r²SCAN+rVV10 gives ScCoBi7 (space group P63/mmc) a density ρ of 9.52 g/cm3, an energy above the convex hull of competing phases of 243 meV per atom, a cohesive energy per atom of 2.95 eV/atom and a N(E_F) of 0.37 per eV per atom.

r²SCAN+rVV10 gives Mg3O2(SeO3) (space group P21/c) a density ρ of 4.09 g/cm3, an energy above the convex hull of competing phases of 74 meV per atom and a cohesive energy per atom of 4.78 eV/atom.

r²SCAN+rVV10 gives Br1 Gd1 H1 (space group R3m, no. 160) a density ρ of 6.48 g/cm3, an energy above the convex hull of competing phases of 203 meV per atom, a cohesive energy per atom of 3.91 eV/atom and a N(E_F) of 0.11 per eV per atom.

r²SCAN+rVV10 gives Bi1 Mo3 (space group C2/m, no. 12) a density ρ of 10.44 g/cm3, an energy above the convex hull of competing phases of 30 meV per atom, a cohesive energy per atom of 5.11 eV/atom and a N(E_F) of 0.53 per eV per atom.

r²SCAN+rVV10 predicts that F2 N1 Re1 Se1 Y1 (space group P-1, no. 2) has a density ρ of 6.85 g/cm3, an energy above the convex hull of competing phases of 89 meV per atom and a cohesive energy per atom of 5.92 eV/atom.

r²SCAN+rVV10 predicts that Pd5Te3 (space group R3) has a density ρ of 9.14 g/cm3, an energy above the convex hull of competing phases of 50 meV per atom, a cohesive energy per atom of 4.04 eV/atom and a N(E_F) of 0.40 per eV per atom.

r2SCAN gives Cu3 O4 Zn1 (space group Cm, no. 8) a density ρ of 6.00 g/cm3, an energy above the convex hull of competing phases of 34 meV per atom and a cohesive energy per atom of 4.02 eV/atom.

r²SCAN+U+rVV10 gives Ni3SnO5 (space group P-1) a density ρ of 6.84 g/cm3 and an energy above the convex hull of competing phases of 36 meV per atom.

r2SCAN gives Co6 Sc1 Ta1 (space group Fm-3m, no. 225) a density ρ of 9.86 g/cm3, an energy above the convex hull of competing phases of 132 meV per atom, a cohesive energy per atom of 5.07 eV/atom and a N(E_F) of 1.03 per eV per atom.

r2SCAN gives Al2 Cu1 Mn1 (space group P4/mmm, no. 123) a density ρ of 5.35 g/cm3, an energy above the convex hull of competing phases of 6 meV per atom and a N(E_F) of 0.35 per eV per atom.

r2SCAN gives Mg3 O5 Sr2 (space group Cmcm, no. 63) a density ρ of 4.01 g/cm3, an energy above the convex hull of competing phases of 75 meV per atom and a cohesive energy per atom of 5.19 eV/atom.

r²SCAN+rVV10 gives N2 O7 Ti1 (space group P2_1/m, no. 11) a density ρ of 2.60 g/cm3, an energy above the convex hull of competing phases of 20 meV per atom and a cohesive energy per atom of 4.62 eV/atom.